Calculated properties

Hf5 N6 Sn2 Ti2 [P-6m2]
functional: DFT-r2SCAN
K_0: 185 GPa

TiWO2(PO4)2 [P4/n]
functional: r2SCAN+U+rVV10
K_0: 65 GPa

Al1 Cu1 Te3 Zn1 [Cm]
functional: r2SCAN+rVV10
K_0: 56 GPa

Fe1 Ni2 Rh1 [P4/mmm]
functional: DFT-r2SCAN
K_0: 218 GPa

As2 Ge1 Hf2 Si1 [P-4m2]
functional: DFT-r2SCAN
K_0: 127 GPa

Ti6Ni17Ge4Si3 [Fmm2]
functional: DFT-r2SCAN
K_0: 206 GPa

Ag1 Mo2 S6 Ta1 [Cmc21]
functional: r2SCAN+rVV10
K_0: 68 GPa

RbSc15O4 [P63/mmc]
functional: DFT-r2SCAN
K_0: 74 GPa